Calculated properties

## reaction Hf(CH3)Cp2* → Hf(CH3)(Cp)* + (Cp)* on Si-terminated HfSi(210) (axes b < c < a)
harmonic transition-state theory on RPBE//rev-vdW-DF2 results
log₁₀ of the forward rate constant k_f (s⁻¹) at 200 °C: 11.2
log₁₀ of the forward rate constant k_f (s⁻¹) at 300 °C: 11.4
log₁₀ of the forward rate constant k_f (s⁻¹) at 400 °C: 11.6
log10 of the reverse rate constant in s⁻¹ at 300 °C, per site at unit coverages: 4.3

## thermal MoBr4/SiHCl3/H2 ALD of MoSi2 on tetragonal MoSi2(110) with Mo/Si termination, doses: 10 Pa for 2 s then 100 Pa for 10 s then 100 Pa for 10 s, with 5 s purges
a mean-field microkinetic model on optB88-vdW//rev-vdW-DF2 (worse than guessing on published processes) results
remark: this model missed its lab check; growth from the precursor alone may be false; some by-products' volatility is assumed; self-limited growth; the amount may depend on the film's assumed reach; the outcome rests on a by-product's vapour pressure, which is very unsure
net growth per cycle of molybdenum at a deposition temperature of 400 °C: 20 atoms/nm²
net growth per cycle of silicon at a deposition temperature of 400 °C: 40 atoms/nm²

## hydroxylated β-Ga2O3(010), with 5.8 terminal OH and 5.8 bridging OH per nm², band of the bend of OH bonded to two Ga (mixed with the Ga-O stretch of OH bonded to Ga; the 6th highest in wavenumber of 6 such; 2 modes per cell), 1.4 nm² cell
r2SCAN+rVV10 results
remark: not checked against measurements; noisy force constants
absolute IR intensity A per cell (E-field perpendicular to the surface): 0.1 km/mol

## amorphous multicomponent oxide with In, Ga and Zn cations in a mole ratio of 1:3:6, Zn atom (with a share of the trapped electrons; neighbours O at 1.85, 1.85 and 1.99 Å; nearest metal Ga at 2.83 Å; 2.65 Å from the defect) at an O vacancy (charge 0; the missing O was bonded to 4 Zn; nearest metals Zn at 1.6 Å, Zn at 1.8 Å, Zn at 1.9 Å, Zn at 2.6 Å and Ga at 3.5 Å)
r²SCAN results
remark: a learned potential made the glass
increase in s-electron count within the atomic sphere relative to the same atom without the defect: 0.07

## 4H-SiC (space group P63mc), Sc on Si's site next to Si on C's site, 4H polytype, charge +1, on the Si site with 4 C at 1.88 to 1.89 Å and the C site with 4 Si at 1.88 to 1.90 Å, atom: C with 3 Si at 1.83 to 1.84 Å and 1 Sc at 2.14 Å, 2.1 Å from the defect
r2SCAN ΔSCF results
remark: such values missed their lab check
C 1s XPS chemical shift vs. the equivalent site in the defect-free crystal: -0.55 eV
C 1s core-level binding energy shift relative to the average over C sites in the perfect crystal: -0.58 eV
C 1s BE shift due to initial-state effects, relative to the same lattice site in the pristine bulk: -0.44 eV
core-hole screening component of the carbon 1s XPS chemical shift vs. the same crystallographic site in the defect-free crystal: -0.11 eV

## amorphous multicomponent oxide with In, Ga and Zn cations in a mole ratio of 2:3:1, In atom (bonded to 5 O and 1 H; to 5 O without the defect; 2.01 Å from the defect) at an O vacancy holding one H (charge -1; as H on metal; the missing O was bonded to 1 In and 2 Ga; nearest metals In at 1.8 Å, Ga at 1.8 Å, Ga at 2.4 Å, Zn at 2.8 Å and In at 2.9 Å)
HSE06 on r2SCAN geometries results
remark: such values missed their lab check, which had only other elements; a learned potential made the glass; metals trap two of the electrons, and in HSE06 such forms are almost never as stable as charge +1
indium-115 quadrupolar coupling C_Q: 119 MHz

## hexagonal lanthana (space group P-3m1), zirconium–aluminum defect pair (Zr_La–Al_La), charge 0, spin 1/2, about Cs symmetry, nucleus: Al with 4 O at 1.78 to 1.84 Å, 1 Zr at 3.12 Å and 2 La at 3.23 Å, part of the defect, 3.12 Å from the atom with the most spin
PBEsol on HSE06 geometries results
remark: this charge is never the stable one; the isotropic part lacks core polarization
²⁷Al isotropic hyperfine coupling constant: 46.1 MHz
²⁷Al dipolar hyperfine coupling b (A_∥ = a_iso + 2b): 0.55 MHz

## bixbyite-structure Y2O3(111) fluorinated to 3.1 F per nm², ligand transfer F* + TiCl4 → Cl* + TiFCl3, which hands Cl to a top Y atom (originally bonded to 3 O and 3 F), 1.94 nm² surface cell
rev-vdW-DF2//r2SCAN+rVV10 results
remark: not checked against measurements; the reagent may bind far more strongly at the surface's O
E_ads of the reactant prior to reaction (more negative = stronger binding): -2.11 eV

## gallium nitride, magnesium–fluorine defect pair (Mg_Ga–F_N), lowest-energy configuration for each charge state
r²SCAN results
remark: not checked against measurements
lowest diagonal component of the elastic dipole tensor in its principal axes, for charge state +1 and a Fermi level at the valence band edge (positive if it swells the crystal): 6.3 eV
intermediate principal value of the force dipole tensor (elastic dipole, positive for dilation of the crystal) in the +1 charge state, E_F at the valence band top: 9.7 eV
largest principal elastic dipole component, q = +1, Fermi level referenced to and set at the VBM (positive sign for lattice dilation): 10.9 eV

## argutite (germania), mercury incorporated on the germanium sublattice, lowest-energy configuration for each charge state
HSE results
remark: the supercell may bias an open shell's anisotropy; it may have changed its form; not checked against measurements
Fermi level above E_V at which the stable charge state changes between -1 and -2, with -2% biaxial strain in the (001) plane: 2.673 eV

## formation of [Ti(C6H5O3)(OH)(H2O)3]²⁺ from [TiO(H2O)5]²⁺ and C6H6O3 with release of 2 H2O in aqueous solution, ligand, in any protonation state: maltolate
r2SCAN-D4/SMD//B3LYP-D4 with 12 explicit outer waters results
remark: not checked against measurements, and ωB97M-V/SMD's mean absolute error on binding constants is 2.5 log units
log K at 25 °C: 9.5

## clean monoclinic ZrO2(-111) surface, surface O atom (bonded to 2 Zr, and to C of the adsorbate; 0.1 Å above the adsorbate-free surface's top heavy atom) beside intact adsorbed CO2, surface coverage 0.75 nm⁻²
PBEsol ΔSCF on r2SCAN+rVV10 geometries results
remark: its lab check passed, but had no case like this
O 1s core-level binding energy (CLBE, from the surface's pre-adsorption vacuum level, aligned to one measured peak): 536.90 eV
E_B(O 1s) − E_B(substrate O 1s): 1.56 eV